Compound	System	Theory	Remark	Saddle-point energy relative to the initial site, ZPE not included [eV]
diffusion of subsurface O toward the Al-terminated Al$_{3}$Ta(110) surface	most weakly bound atom of a 4.3 atoms/nm² O adlayer (3 per cell), the rest remaining adsorbed, from its most stable site at a depth of 2.15–5 Å to its most stable subsurface site within 2.15 Å of the surface	r2SCAN+rVV10 on rescaled rev-vdW-DF2 geometries	not checked against measurements; not the effective barrier, as the route passes a lower minimum that would trap the atom	0.39
migration of the O atom deeper into Mo$_{3}$Si at its Si-terminated (110) surface	weakest-bound of 3 O adatoms per supercell (4.4 atoms/nm²), from its preferred subsurface site in the top 2.15 Å to its preferred site 2.15 to 4.3 Å below the surface, others still adsorbed	r2SCAN+rVV10 on rescaled rev-vdW-DF2 geometries	not checked against measurements; a host atom moved far off its site; not the effective barrier, as the route passes a lower minimum that would trap the atom	2.10
diffusion of subsurface Cl toward the Si-terminated IrSi(011) surface	lattice parameters ordered b < a < c, 1.3 atoms nm⁻² Cl, Cl moving from its lowest-energy site at 0–2.15 Å depth up to its lowest-energy site on the surface	r2SCAN+rVV10 on rescaled rev-vdW-DF2 geometries	not checked against measurements; a host atom moved far off its site; metastable, as a structure with a displaced host atom lies over 1 eV lower; a whole plane shifted sideways, so it may depend on the slab's size; a lower minimum on the inner side makes the barrier from there higher; the saddle leads to a state with a displaced host atom; not the effective barrier, as the route passes a lower minimum that would trap the atom	0.47
outward diffusion of O at the Al/Ni-terminated NiAl(110) surface	the most weakly bound atom of an adsorbed layer of 5.7 O atoms/nm² (4 per cell), with the others left on the surface, from its most stable site 2.15 to 4.3 Å deep to that up to 2.15 Å deep	r2SCAN+rVV10 on rescaled rev-vdW-DF2 geometries	not checked against measurements; not the effective barrier, as the route passes a lower minimum that would trap the atom	0.24
outward diffusion of N at the Al/Rh-terminated RhAl(110) surface	the most weakly bound atom of an adsorbed layer of 5.3 N atoms/nm² (4 per cell), with the others left on the surface, from its most stable site 2.15 to 4.3 Å deep to that up to 2.15 Å deep	BEEF-vdW on rescaled rev-vdW-DF2 geometries	not checked against measurements; not the effective barrier, as the route passes a lower minimum that would trap the atom	0.70